Relaxed structures from a DFT study of B on Si's site at the C core of the Lomer edge dislocation in SiC (F-43m)

They can include metastable forms and reference structures, such as a clean host or a free molecule. Learned potentials proposed many of the starting structures, and made any amorphous part.

The defect in the dipole's cell (BC280Si279, charge -1), relaxed in r2SCAN:
560
Lattice="15.3561 -15.482 -1.5404 15.3562 15.482 1.5401 0 0 12.3218" pbc="T T T"
Si 15.308 -13.82 -0.001
C 13.912 -12.654 0
C 16.966 -12.726 0
Si 15.74 -9.399 -0.001
Si 18.824 -9.442 0
Si 12.723 -9.325 -0.004
Si 9.701 -9.246 -0.031
C 20.431 -8.352 0
C 14.269 -8.268 -0.001
C 17.31 -8.305 0
C 8.187 -8.194 0.001
C 11.252 -8.225 -0.008
Si 6.651 -5.166 -0.001
Si 9.724 -5.166 -0.001
Si 12.73 -5.078 -0.001
Si 15.729 -4.991 0
Si 18.821 -4.947 0
Si 21.966 -4.876 0
Si 25.121 -4.876 0
C 8.187 -4.176 0
C 5.179 -4.059 0
C 11.195 -4.06 0
C 14.161 -3.91 0
C 17.213 -3.861 0
C 20.34 -3.789 0
C 26.748 -3.789 0
C 23.544 -3.69 0
Si 7.037 -1.04 0
Si 9.338 -1.041 0
Si 4.176 -0.679 0
Si 12.199 -0.679 0
Si 1.123 -0.584 0
Si 15.251 -0.584 0
Si 18.358 -0.514 0
Si 28.729 -0.514 0
Si 21.556 -0.354 0
Si 25.531 -0.354 0
C 23.544 3.385 1.433
C 15.067 -14.908 1.54
Si 14.068 -11.565 1.539
Si 17.12 -11.632 1.54
C 18.759 -10.561 1.54
C 15.662 -10.491 1.54
C 12.675 -10.376 1.54
Si 8.187 -7.192 1.535
Si 11.261 -7.202 1.532
Si 14.281 -7.2 1.538
Si 17.322 -7.193 1.54
Si 20.434 -7.202 1.54
Si 23.543 -7.205 1.54
C 6.642 -6.178 1.54
C 9.732 -6.178 1.54
C 12.77 -6.126 1.537
C 15.784 -6.085 1.54
C 18.866 -6.074 1.54
C 21.988 -6.034 1.54
Si 8.187 -3.176 1.54
Si 5.251 -3.019 1.54
Si 11.123 -3.019 1.54
Si 14.04 -2.825 1.54
Si 17.097 -2.759 1.54
Si 20.26 -2.662 1.54
Si 26.828 -2.662 1.54
Si 23.544 -2.53 1.54
C 6.771 -2.048 1.54
C 9.604 -2.049 1.54
C 3.93 -1.76 1.54
C 12.445 -1.76 1.54
C 15.463 -1.673 1.54
C 18.559 -1.612 1.54
C 28.528 -1.612 1.54
C 21.773 -1.477 1.54
C 25.315 -1.477 1.54
Si 6.232 1.435 1.54
Si 10.143 1.434 1.54
Si 3.044 1.597 1.54
Si 13.33 1.597 1.54
Si 16.423 1.662 1.54
Si 19.449 1.76 1.538
Si 27.638 1.761 1.538
Si 22.278 2.129 1.515
Si 24.81 2.129 1.515
C 8.187 2.41 1.54
C 4.778 2.656 1.54
C 11.596 2.655 1.54
C 14.764 2.756 1.54
C 17.819 2.827 1.54
C 20.701 3.049 1.539
C 26.386 3.049 1.539
Si 6.621 5.947 1.54
Si 9.754 5.946 1.54
Si 12.906 6.04 1.54
Si 15.991 6.083 1.539
Si 19.007 6.157 1.536
Si 22.03 6.236 1.509
C 8.187 7.112 1.54
C 11.3 7.129 1.54
C 14.42 7.176 1.54
C 17.461 7.213 1.539
C 20.479 7.257 1.532
Si 19.001 10.404 1.539
Si 12.91 10.535 1.54
Si 16.002 10.491 1.54
C 14.517 11.621 1.54
C 17.569 11.572 1.54
Si 23.544 4.275 3.027
Si 15.311 -13.821 3.08
C 13.915 -12.653 3.08
C 16.968 -12.725 3.08
Si 15.744 -9.398 3.08
Si 18.826 -9.442 3.08
Si 12.733 -9.322 3.079
Si 9.723 -9.217 3.074
C 20.431 -8.352 3.08
C 14.274 -8.266 3.08
C 17.313 -8.305 3.08
C 8.187 -8.196 3.08
C 11.266 -8.212 3.079
Si 6.65 -5.167 3.079
Si 9.725 -5.167 3.079
Si 12.73 -5.079 3.078
Si 15.73 -4.991 3.08
Si 18.821 -4.947 3.08
Si 21.967 -4.876 3.08
Si 25.12 -4.876 3.08
C 8.187 -4.178 3.08
C 5.179 -4.06 3.08
C 11.195 -4.061 3.08
C 14.161 -3.911 3.079
C 17.214 -3.862 3.08
C 20.34 -3.789 3.08
C 26.747 -3.789 3.08
C 23.544 -3.69 3.08
Si 7.037 -1.04 3.081
Si 9.338 -1.041 3.081
Si 4.176 -0.679 3.08
Si 12.199 -0.679 3.08
Si 1.123 -0.585 3.08
Si 15.251 -0.585 3.08
Si 18.358 -0.514 3.08
Si 28.729 -0.514 3.08
Si 21.557 -0.347 3.073
Si 25.53 -0.347 3.073
C 5.896 0.376 3.08
C 10.478 0.376 3.08
C 2.798 0.514 3.08
C 13.576 0.514 3.08
C 16.664 0.574 3.08
C 19.762 0.673 3.08
C 27.325 0.673 3.08
C 22.725 1.091 3.066
C 24.362 1.091 3.066
Si 8.187 3.578 3.08
Si 4.905 3.762 3.08
Si 11.469 3.761 3.08
Si 14.611 3.85 3.08
Si 17.663 3.917 3.079
Si 20.616 4.1 3.075
Si 26.471 4.1 3.075
C 6.596 4.784 3.08
C 9.779 4.784 3.08
C 12.972 4.921 3.08
C 16.068 4.991 3.08
C 19.056 5.106 3.08
C 22.017 5.267 3.077
C 25.07 5.267 3.077
Si 11.297 8.28 3.08
Si 14.409 8.289 3.08
Si 17.45 8.282 3.079
Si 20.47 8.28 3.072
C 9.743 9.448 3.08
C 12.865 9.407 3.08
C 15.946 9.397 3.08
C 18.961 9.356 3.077
Si 14.634 12.723 3.08
Si 17.691 12.657 3.08
C 16.267 13.809 3.08
C 15.067 -14.908 4.621
Si 14.07 -11.565 4.621
Si 17.121 -11.632 4.621
C 18.76 -10.56 4.621
C 15.664 -10.49 4.621
C 12.677 -10.375 4.621
Si 8.187 -7.19 4.621
Si 11.268 -7.194 4.621
Si 14.284 -7.199 4.621
Si 17.324 -7.193 4.621
Si 20.435 -7.202 4.621
Si 23.543 -7.205 4.621
C 6.641 -6.178 4.621
C 9.733 -6.178 4.621
C 12.775 -6.122 4.621
C 15.786 -6.084 4.621
C 18.867 -6.074 4.621
C 21.988 -6.034 4.621
Si 8.187 -3.177 4.621
Si 5.251 -3.02 4.621
Si 11.124 -3.02 4.621
Si 14.039 -2.826 4.621
Si 17.097 -2.759 4.62
Si 20.26 -2.659 4.619
Si 26.827 -2.659 4.619
Si 23.544 -2.529 4.619
C 6.771 -2.049 4.621
C 9.604 -2.05 4.621
C 3.93 -1.76 4.621
C 12.445 -1.76 4.62
C 15.463 -1.673 4.621
C 18.559 -1.612 4.62
C 28.528 -1.612 4.62
C 21.775 -1.471 4.617
C 25.313 -1.471 4.617
Si 6.232 1.435 4.621
Si 10.142 1.434 4.621
Si 3.046 1.597 4.621
Si 13.329 1.596 4.62
Si 16.42 1.661 4.62
Si 19.443 1.759 4.619
Si 27.644 1.76 4.619
Si 22.258 2.094 4.614
Si 24.829 2.094 4.614
C 8.187 2.41 4.621
C 4.779 2.656 4.621
C 11.595 2.655 4.621
C 14.763 2.756 4.621
C 17.815 2.828 4.62
C 20.7 3.05 4.62
C 26.387 3.05 4.62
C 23.544 3.331 4.605
Si 6.621 5.947 4.621
Si 9.753 5.947 4.621
Si 12.905 6.04 4.621
Si 15.987 6.084 4.62
Si 18.998 6.159 4.619
Si 22.007 6.265 4.614
C 8.187 7.112 4.621
C 11.299 7.13 4.621
C 14.418 7.177 4.621
C 17.456 7.216 4.62
C 20.464 7.27 4.619
Si 19.001 10.403 4.619
Si 12.91 10.535 4.621
Si 16.001 10.491 4.62
C 14.517 11.62 4.621
C 17.57 11.571 4.62
Si 15.311 -13.821 6.161
C 13.915 -12.653 6.161
C 16.968 -12.726 6.161
Si 15.744 -9.398 6.161
Si 18.826 -9.442 6.161
Si 12.733 -9.322 6.162
Si 9.723 -9.217 6.167
C 20.431 -8.352 6.161
C 14.274 -8.266 6.161
C 17.313 -8.305 6.161
C 8.187 -8.196 6.161
C 11.266 -8.212 6.162
Si 6.65 -5.167 6.162
Si 9.725 -5.167 6.162
Si 12.73 -5.079 6.163
Si 15.73 -4.991 6.161
Si 18.822 -4.945 6.161
Si 21.967 -4.875 6.161
Si 25.12 -4.875 6.161
C 8.187 -4.177 6.161
C 5.179 -4.06 6.161
C 11.195 -4.06 6.161
C 14.161 -3.911 6.162
C 17.214 -3.861 6.161
C 20.341 -3.786 6.161
C 26.746 -3.786 6.161
C 23.544 -3.688 6.161
Si 7.037 -1.04 6.161
Si 9.338 -1.041 6.161
Si 4.176 -0.679 6.161
Si 12.198 -0.68 6.161
Si 1.124 -0.585 6.161
Si 15.251 -0.585 6.161
Si 18.358 -0.515 6.161
Si 28.73 -0.514 6.161
Si 21.555 -0.355 6.161
Si 25.532 -0.355 6.161
C 5.896 0.376 6.161
C 10.478 0.376 6.161
C 2.798 0.514 6.161
C 13.576 0.514 6.161
C 16.664 0.574 6.161
C 19.761 0.673 6.161
C 27.326 0.673 6.161
C 22.725 1.078 6.161
C 24.362 1.077 6.161
Si 8.187 3.578 6.161
Si 4.906 3.762 6.161
Si 11.468 3.761 6.161
Si 14.61 3.85 6.161
Si 17.661 3.917 6.161
Si 20.612 4.099 6.161
Si 26.475 4.099 6.161
Si 23.544 4.284 6.161
C 6.596 4.784 6.161
C 9.778 4.784 6.161
C 12.971 4.921 6.161
C 16.067 4.992 6.161
C 19.054 5.107 6.161
C 22.014 5.268 6.161
C 25.073 5.268 6.161
Si 11.296 8.28 6.161
Si 14.407 8.289 6.161
Si 17.447 8.283 6.161
Si 20.463 8.288 6.161
C 9.742 9.448 6.161
C 12.864 9.408 6.161
C 15.945 9.398 6.161
C 18.956 9.36 6.161
Si 14.634 12.723 6.161
Si 17.692 12.656 6.161
C 16.268 13.809 6.161
C 15.066 -14.907 7.701
Si 14.068 -11.565 7.702
Si 17.12 -11.632 7.701
C 18.759 -10.561 7.701
C 15.662 -10.491 7.701
C 12.675 -10.376 7.701
Si 8.187 -7.192 7.706
Si 11.261 -7.202 7.709
Si 14.281 -7.2 7.703
Si 17.322 -7.193 7.701
Si 20.434 -7.202 7.701
Si 23.543 -7.205 7.701
C 6.642 -6.178 7.702
C 9.732 -6.178 7.702
C 12.77 -6.126 7.704
C 15.784 -6.084 7.702
C 18.866 -6.074 7.701
C 21.988 -6.034 7.701
Si 8.187 -3.176 7.701
Si 5.251 -3.019 7.701
Si 11.124 -3.019 7.701
Si 14.04 -2.825 7.702
Si 17.097 -2.759 7.701
Si 20.26 -2.659 7.703
Si 26.827 -2.659 7.703
Si 23.544 -2.529 7.702
C 6.771 -2.048 7.701
C 9.604 -2.049 7.701
C 3.93 -1.76 7.701
C 12.445 -1.76 7.701
C 15.463 -1.673 7.701
C 18.559 -1.612 7.701
C 28.528 -1.612 7.701
C 21.775 -1.471 7.704
C 25.313 -1.471 7.704
Si 6.232 1.435 7.701
Si 10.142 1.434 7.701
Si 3.046 1.597 7.701
Si 13.329 1.596 7.701
Si 16.42 1.661 7.701
Si 19.443 1.759 7.702
Si 27.644 1.76 7.702
Si 22.258 2.094 7.708
Si 24.829 2.094 7.708
C 8.187 2.41 7.701
C 4.779 2.655 7.701
C 11.595 2.655 7.701
C 14.763 2.756 7.701
C 17.815 2.828 7.701
C 20.7 3.05 7.702
C 26.387 3.05 7.702
C 23.544 3.331 7.716
Si 6.621 5.947 7.701
Si 9.753 5.946 7.701
Si 12.905 6.04 7.701
Si 15.987 6.084 7.702
Si 18.998 6.159 7.703
Si 22.007 6.265 7.707
C 8.187 7.112 7.701
C 11.299 7.13 7.701
C 14.418 7.177 7.701
C 17.456 7.216 7.701
C 20.464 7.27 7.702
Si 19.001 10.403 7.703
Si 12.909 10.536 7.701
Si 16.001 10.491 7.702
C 14.517 11.621 7.701
C 17.57 11.571 7.702
Si 15.308 -13.82 9.242
C 13.912 -12.654 9.241
C 16.966 -12.726 9.241
Si 15.74 -9.399 9.242
Si 18.824 -9.442 9.241
Si 12.723 -9.325 9.246
C 20.431 -8.352 9.241
C 14.269 -8.268 9.242
C 17.31 -8.305 9.241
C 8.187 -8.194 9.241
C 11.252 -8.225 9.249
Si 6.651 -5.166 9.242
Si 9.724 -5.166 9.242
Si 12.73 -5.078 9.242
Si 15.729 -4.991 9.242
Si 18.821 -4.947 9.241
Si 21.967 -4.876 9.241
Si 25.12 -4.876 9.241
C 8.187 -4.176 9.241
C 5.179 -4.059 9.241
C 11.195 -4.06 9.241
C 14.161 -3.91 9.241
C 17.213 -3.861 9.241
C 20.34 -3.789 9.241
C 26.747 -3.789 9.241
C 23.544 -3.69 9.241
Si 7.037 -1.04 9.241
Si 9.338 -1.041 9.241
Si 4.176 -0.679 9.242
Si 12.199 -0.679 9.241
Si 1.123 -0.584 9.242
Si 15.251 -0.584 9.242
Si 18.358 -0.514 9.242
Si 28.729 -0.514 9.242
Si 21.557 -0.346 9.249
Si 25.53 -0.346 9.249
C 5.896 0.376 9.241
C 10.478 0.376 9.241
C 2.798 0.514 9.242
C 13.576 0.514 9.241
C 16.664 0.575 9.242
C 19.762 0.673 9.242
C 27.325 0.673 9.242
Si 8.187 3.578 9.241
Si 4.906 3.762 9.241
Si 11.469 3.761 9.241
Si 14.611 3.85 9.242
Si 17.663 3.916 9.243
Si 20.616 4.1 9.247
Si 26.471 4.1 9.247
C 6.596 4.784 9.241
C 9.779 4.784 9.241
C 12.972 4.921 9.241
C 16.068 4.991 9.241
C 19.056 5.106 9.242
C 22.017 5.267 9.245
C 25.07 5.267 9.245
Si 11.297 8.28 9.241
Si 14.408 8.289 9.242
Si 17.45 8.282 9.243
Si 20.47 8.28 9.25
C 9.743 9.448 9.241
C 12.865 9.408 9.241
C 15.946 9.397 9.242
C 18.961 9.356 9.244
Si 14.634 12.723 9.242
Si 17.691 12.657 9.242
C 16.267 13.809 9.241
Si 9.701 -9.246 9.273
C 22.725 1.091 9.256
C 24.362 1.091 9.256
Si 23.544 4.275 9.295
C 15.066 -14.908 10.782
Si 14.052 -11.565 10.782
Si 17.114 -11.632 10.781
C 18.756 -10.561 10.781
C 15.654 -10.492 10.781
C 12.652 -10.379 10.782
Si 8.187 -7.192 10.782
Si 11.263 -7.199 10.781
Si 14.28 -7.2 10.781
Si 17.322 -7.193 10.781
Si 20.434 -7.202 10.781
Si 23.543 -7.205 10.781
C 6.642 -6.176 10.782
C 9.732 -6.176 10.782
C 12.771 -6.124 10.782
C 15.784 -6.085 10.781
C 18.866 -6.075 10.781
C 21.988 -6.034 10.781
Si 8.187 -3.176 10.782
Si 5.251 -3.019 10.782
Si 11.123 -3.019 10.782
Si 14.039 -2.825 10.782
Si 17.097 -2.759 10.781
Si 20.26 -2.662 10.781
Si 26.828 -2.662 10.781
Si 23.544 -2.53 10.782
C 6.771 -2.048 10.782
C 9.603 -2.049 10.782
C 3.93 -1.76 10.782
C 12.445 -1.76 10.782
C 15.463 -1.673 10.782
C 18.559 -1.612 10.781
C 28.528 -1.612 10.781
C 21.773 -1.477 10.782
C 25.315 -1.477 10.782
Si 6.232 1.435 10.782
Si 10.143 1.434 10.782
Si 3.044 1.597 10.782
Si 13.33 1.597 10.782
Si 16.423 1.662 10.782
Si 19.45 1.76 10.784
Si 27.638 1.761 10.784
Si 22.278 2.129 10.807
Si 24.81 2.129 10.807
C 8.187 2.41 10.782
C 4.778 2.656 10.782
C 11.596 2.655 10.782
C 14.764 2.756 10.782
C 17.819 2.827 10.782
C 20.701 3.049 10.783
C 26.386 3.049 10.783
Si 6.621 5.947 10.782
Si 9.754 5.947 10.782
Si 12.906 6.04 10.782
Si 15.991 6.083 10.782
Si 19.007 6.157 10.786
Si 22.03 6.236 10.813
C 8.187 7.112 10.782
C 11.3 7.129 10.782
C 14.42 7.176 10.782
C 17.461 7.213 10.782
C 20.479 7.257 10.79
Si 19.001 10.404 10.783
Si 12.91 10.535 10.782
Si 16.002 10.491 10.782
C 14.517 11.621 10.782
C 17.569 11.572 10.782
C 23.544 3.385 10.889
C 5.896 0.376 12.322
C 10.478 0.376 12.322
C 2.798 0.514 12.322
C 13.576 0.514 12.322
C 16.664 0.574 12.322
C 19.762 0.671 12.322
C 27.325 0.671 12.322
C 22.726 1.068 12.322
C 24.361 1.067 12.322
Si 8.187 3.578 12.322
Si 4.904 3.762 12.322
Si 11.471 3.761 12.322
Si 14.616 3.85 12.322
Si 17.679 3.917 12.322
Si 20.667 4.109 12.322
Si 26.421 4.109 12.322
B 23.544 4.292 12.321
C 6.595 4.784 12.322
C 9.779 4.784 12.322
C 12.975 4.921 12.322
C 16.077 4.99 12.322
C 19.079 5.103 12.322
C 22.128 5.198 12.322
C 24.959 5.199 12.322
Si 11.297 8.28 12.322
Si 14.409 8.288 12.322
Si 17.45 8.282 12.322
Si 20.468 8.283 12.322
C 9.743 9.448 12.322
C 12.865 9.407 12.322
C 15.947 9.397 12.322
C 18.96 9.358 12.322
Si 14.634 12.723 12.322
Si 17.691 12.657 12.322
C 16.268 13.809 12.322
